Calculated properties

HSE06 run on monoclinic ZrO2, Ta interstitial defect (remark: further charges may be stable) finished: double donor level (2+/+) above Ev = 4.03 eV, double donor level (2+/+) below Ec = 1.22 eV
HSE06 run on Mg2SiO4 (P-3m1, #164), N at the O position, Wyckoff position 2d (1/3, 2/3, 0.73) finished: donor level (+/0) above Ev = 1.06 eV, donor level (+/0) below Ec = 5.61 eV, acceptor level (0/-) above Ev = 2.66 eV, acceptor level (0/-) below Ec = 4.01 eV
HSE06 run on B2AsP (P-4m2, #115), Se at the As position (remark: further charges may be stable) finished: donor level (+/0) above Ev = 1.73 eV, donor level (+/0) below Ec = 0.08 eV
r²SCAN+rVV10 with HSE06 band edges run on K4ZnAs2 (R-3m), K on Zn's site finished: double donor level (2+/+) above Ev = 0.45 eV, double donor level (2+/+) below Ec = 0.98 eV, donor level (+/0) above Ev = 1.09 eV, donor level (+/0) below Ec = 0.34 eV